[r2SCAN+rVV10] AlN(10-10), with one NH2 on each top Al and one H on each top N, after adsorbing 6.5 HCl per nm², 0.93 nm² supercell (remark: from a provisional projection): mean ICOHP of the intact Al–N back bonds before modification, for surface Al bonded to 1 Cl of the added atoms = -5.41 eV, final-state average ICOHP of the unbroken back bonds to N of surface Al atoms having 1 added Cl neighbours = -5.51 eV
[transition-state theory on rev-vdW-DF2//r2SCAN+rVV10] Si(100)-(2×1), with one H on each dimer atom, reaction Si-H* + SiH3Cl → Si-SiH3* + HCl, 1.18 nm² cell, gas at 10 Pa (remark: this method missed its lab check on sticking probabilities; with estimated vibrations): log10 of the rate constant from the adsorbed state in s⁻¹ at 250 °C = -3.2
[r2SCAN+rVV10] wurtzite ZnO with Mg on 25% of the cation sites, with the dopants confined to every second basal plane, stress-free, Zn36Mg12O48 cell (remark: not checked against measurements): ε11^S (static, ⊥ c) = 7.66, ε∥(0) for E ∥ c at fixed strain = 8.42
[PBE0-D3(BJ)/SMD//B3LYP-D4] Si–H bond cleavage by H2O in the Si(GeH3)(SiH3)(OH)–H cluster model of SiGe in aqueous solution, direct mechanism in pure water, no adduct, 3 extra explicit H2O (remark: this method missed its lab check): Δ‡G at 25 °C (greatest increase from the reactants or any preceding local minimum) = 97.7 kJ/mol, log₁₀(k_TST/s⁻¹) per bond (pure H₂O, 25 °C) = -4.3